Calculations on wurtzite AlN with Mg on 16.7% of the cation sites and Hf on 16.7% of the cation sites ((0001) film at +3% biaxial strain, one quasi-random Al32Mg8Hf8N48 cell) with r²SCAN+rVV10 yield a crystallographic density of 4.689 g/cc, an effective polar phonon frequency for E ⊥ c of 578 cm-1 and an effective polar optical phonon frequency parallel to the c axis of 445 cm-1.
With r²SCAN+rVV10, we obtain for HfO2 in the polar orthorhombic Pca2_1 phase ((111) film, biaxial in-plane strain of -2%) a crystallographic density of 10.815 g/cc and an ω_eff of the polar phonons of 326 cm-1.
Calculations on P42/nmc-phase Hf0.5Zr0.5O2 whose cation sites are 6.25% Sc and whose O sites are 1.56% vacant, the vacancies compensating the dopant (in-plane lattice fixed to the polar phase's (001) plane at 0% biaxial strain, most stable orientation of this phase, one Hf15Zr15Sc2O63 special quasirandom structure) with r²SCAN+rVV10 yield a crystallographic density of 7.987 g/cc and an ω_eff of the polar phonons of 176 cm-1.
Calculations on O-deficient, In-doped monoclinic ZrO2 (P21/c), 6.25% of cation sites holding In and 1.56% of O sites empty for charge neutrality (fully relaxed, single Zr30In2O63 SQS) with r²SCAN+rVV10 yield a crystallographic density of 5.863 g/cc and an ω_eff of the polar phonons of 346 cm-1.
Calculations on amorphous CoSi2 (a-CoSi2) (quenched from the melt) with PBEsol (remark: not fully relaxed; a learned potential made the glass) yield a mass-to-volume ratio m/V of 4.96 g/cc and a volume change from the Fm-3m crystal with as many atoms (uncertain by 0.5 points or more) of 2.6 %.
With r²SCAN+rVV10, we obtain for a-Sc2O3 (remark: a learned potential made the glass) a mass-to-volume ratio of 3.88 g/cc.
With r²SCAN+rVV10, we obtain for ZrO2 (polar orthorhombic, No. 29) doped with Al and W on 6.25% and 3.12% of the cation sites respectively (fully relaxed, single Zr29Al2WO64 SQS) a crystallographic density of 6.006 g/cc and an ω_eff of the polar phonons of 284 cm-1.
Calculations on monoclinic (P21/c) Hf0.5Zr0.5O2 with C on 12.5% of the cation sites (stress-free, one quasi-random Hf14Zr14C4O64 cell) with r²SCAN+rVV10 yield a crystallographic density of 7.192 g/cc and an ω_eff of the polar phonons of 374 cm-1.
Calculations on solid Al2(C4H7O2)2(Et)4 (C4H7O2 has SMILES CC(=O)C(C)[O-]) (ordered model of a disordered molecular solid, P-1 symmetry, primitive-cell Z = 2) with rev-vdW-DF2 yield a dens. of 1.149 g/cc.
With r²SCAN+rVV10, we obtain for the tetragonal polymorph of Hf0.5Zr0.5O2 (P42/nmc) with 6.25% of its cation sites taken by Ga and 6.25% by Ta (fully relaxed, single Hf14Zr14Ga2Ta2O64 SQS) (remark: the tetragonal cell is distorted, and is tetragonal only on average) a crystallographic density of 8.264 g/cc.
Calculations on wz-AlN with Y on 25% of all cation sites, added plane by plane to adjacent (0001) layers (Al36Y12N48 supercell, zero stress) with r²SCAN+rVV10 yield a crystallographic density of 3.879 g/cc.
With r²SCAN+rVV10, we obtain for the tetragonal polymorph of ZrO2 (P42/nmc) with 12.5% of its cation sites taken by Al and 6.25% by W (fully relaxed, single Zr26Al4W2O64 SQS) (remark: the tetragonal cell is distorted, and is tetragonal only on average) a crystallographic density of 6.046 g/cc and an ω_eff of the polar phonons of 263 cm-1.
Calculations on solid Ga2(C7H8NO)2(Me)4 (C7H8NO has SMILES CC([O-])c1ccccn1) (molecular crystal, space group P2/c, Z = 2 in the primitive cell) with rev-vdW-DF2 yield a dens. of 1.521 g/cc and a lattice parameter along the unique axis of 8.522 angstrom.
Calculations on the polar Pca2₁ phase of Hf0.5Zr0.5O2 with 3.12 cat.% Zn and compensating vacancies on 1.56% of O sites ((001) layer biaxially strained by 0%, one Zr16Hf15ZnO63 quasirandom cell, no configurational averaging) with r²SCAN+rVV10 yield a crystallographic density of 8.065 g/cc and an ω_eff of the polar phonons of 305 cm-1.
With PBEsol, we obtain for random vacancies on the Ni sublattice of Al3Ni in No. 62 (concentration 25% on the nickel sublattice, 6.2 per 100 sites overall) a volumetric mass density of 3.67 g/cc and a ΔV/V0 vs. the defect-free crystal with equal site count (uncertainty ≥ 0.5 percentage points) of -1.9 %.
With r²SCAN+rVV10, we obtain for polar orthorhombic (Pca21) HfO2 with Al on 12.5% of the cation sites and compensating vacancies on 3.12% of the O sites ((111) film at 0% biaxial strain, one quasi-random Hf28Al4O62 cell) (remark: a more distorted form of the stress-free polar phase is lower) a crystallographic density of 9.680 g/cc and an ω_eff of the polar phonons of 286 cm-1.
With rev-vdW-DF2, we obtain for solid Hf(C9H13)(C5H5)Cl2 (C9H13 has SMILES CCCCc1ccc[cH-]1) (molecular crystal, space group Pna21, 4 formula units per primitive cell, hypothetical packing copied from the Zr analogue) a dens. of 2.021 g/cc, a shortest lattice parameter of 6.579 angstrom, a median(a, b, c) of 10.370 angstrom and a largest of the lattice parameters a, b and c of 20.993 angstrom.
Calculations on wurtzite Al0.75Sc0.25N co-doped with Ca (8.33% of cation sites) and Hf (8.33% of cation sites) (fully relaxed, single Al28Sc12Hf4Ca4N48 SQS) with r²SCAN+rVV10 yield a crystallographic density of 4.072 g/cc, an effective polar phonon frequency for E ⊥ c of 581 cm-1 and an effective polar optical phonon frequency parallel to the c axis of 453 cm-1.
With r²SCAN+rVV10, we obtain for polar orthorhombic (Pca21) Hf0.5Zr0.5O2 with Ni on 9.38% of the cation sites and compensating vacancies on 4.69% of the O sites (stress-free, one quasi-random Zr15Hf14Ni3O61 cell) a crystallographic density of 7.843 g/cc and an ω_eff of the polar phonons of 299 cm-1.
With r²SCAN+rVV10, we obtain for the tetragonal polymorph of ZrO2 (P42/nmc) with 3.12% of its cation sites taken by Gd and 3.12% by Nb (fully relaxed, single Zr30GdNbO64 SQS) a crystallographic density of 6.166 g/cc and an ω_eff of the polar phonons of 210 cm-1.
With rev-vdW-DF2, we obtain for solid Sn4(C5H2F6O4)2 (C5H2F6O4 has SMILES [O-]C([O-])(CC([O-])([O-])C(F)(F)F)C(F)(F)F) (molecular crystal, space group I41/a, Z = 2 in the primitive cell) a dens. of 3.083 g/cc, a lattice constant a of 14.610 Å and a lattice constant c of 9.639 Å.
Calculations on Si randomly substituted for Mo in Mo5Si3 in No. 140 (concentration 10% on the molybdenum sublattice, 6.2 per 100 sites overall) with PBEsol yield a volumetric mass density of 7.85 g/cc and a ΔV/V0 vs. the defect-free crystal with equal site count (uncertainty ≥ 0.5 percentage points) of 0.0 %.
With r²SCAN+rVV10, we obtain for polar orthorhombic (Pca21) ZrO2 with Al on 9.38% of the cation sites and V on 9.38% of the cation sites (stress-free, one quasi-random Zr26Al3V3O64 cell) (remark: the polar phase is strongly distorted) a crystallographic density of 5.648 g/cc and an ω_eff of the polar phonons of 239 cm-1.
With r²SCAN+rVV10, we obtain for polar orthorhombic (Pca21) Hf0.5Zr0.5O2 with Sr on 3.12% of the cation sites and compensating vacancies on 1.56% of the O sites ((001) film at 0% biaxial strain, one quasi-random Zr16Hf15SrO63 cell) a crystallographic density of 8.041 g/cc and an ω_eff of the polar phonons of 303 cm-1.
With r²SCAN+rVV10, we obtain for P42/nmc-phase HfO2 whose cation sites are 6.25% Er and whose O sites are 1.56% vacant, the vacancies compensating the dopant (fully relaxed, single Hf30Er2O63 SQS) a crystallographic density of 10.512 g/cc and an ω_eff of the polar phonons of 171 cm-1.
With r²SCAN+rVV10, we obtain for ZrO2 (Pca2₁) doped with Ti at 6.25% of the cation sublattice ((001) layer biaxially strained by 0%, one Zr30Ti2O64 quasirandom cell, no configurational averaging) a crystallographic density of 5.952 g/cc and an ω_eff of the polar phonons of 293 cm-1.
With r²SCAN+rVV10, we obtain for the polar Pca2₁ phase of ZrO2 with 6.25 cat.% In and compensating vacancies on 1.56% of O sites ((001) layer biaxially strained by -2%, one Zr30In2O63 quasirandom cell, no configurational averaging) a crystallographic density of 6.220 g/cc and an ω_eff of the polar phonons of 319 cm-1.
Calculations on O-deficient, Ba-doped monoclinic HfO2 (P21/c), 3.12% of cation sites holding Ba and 1.56% of O sites empty for charge neutrality (in-plane lattice fixed to the polar phase's (111) plane at +3% biaxial strain, most stable orientation of this phase, one Hf31BaO63 special quasirandom structure) with r²SCAN+rVV10 yield a crystallographic density of 10.222 g/cc and an ω_eff of the polar phonons of 329 cm-1.
Calculations on O-deficient, Mg-doped monoclinic Hf0.5Zr0.5O2 (P21/c), 3.12% of cation sites holding Mg and 1.56% of O sites empty for charge neutrality (fully relaxed, single Zr16Hf15MgO63 SQS) with r²SCAN+rVV10 yield a crystallographic density of 7.746 g/cc and an ω_eff of the polar phonons of 347 cm-1.
With r²SCAN+rVV10, we obtain for P42/nmc-phase Hf0.5Zr0.5O2 whose cation sites are 9.38% Mn and whose O sites are 4.69% vacant, the vacancies compensating the dopant (fully relaxed, single Zr15Hf14Mn3O61 SQS) (remark: the tetragonal cell is distorted, and is tetragonal only on average) a crystallographic density of 7.842 g/cc and an ω_eff of the polar phonons of 249 cm-1.
With r²SCAN+rVV10, we obtain for tetragonal (P42/nmc) Hf0.5Zr0.5O2 with uncompensated vacancies on 1.56% of the O sites (clamped to the polar phase's (111) plane at 0% biaxial strain, in its own lowest orientation, one quasi-random Hf16Zr16O63 cell) a crystallographic density of 8.315 g/cc and an ω_eff of the polar phonons of 178 cm-1.
Calculations on P42/nmc-phase ZrO2 whose cation sites are 18.8% Gd and whose O sites are 4.69% vacant, the vacancies compensating the dopant (fully relaxed, single Zr26Gd6O61 SQS) with r²SCAN+rVV10 (remark: the tetragonal cell is distorted, and is tetragonal only on average; nearer to cubic than to tetragonal) yield a crystallographic density of 6.482 g/cc and an ω_eff of the polar phonons of 235 cm-1.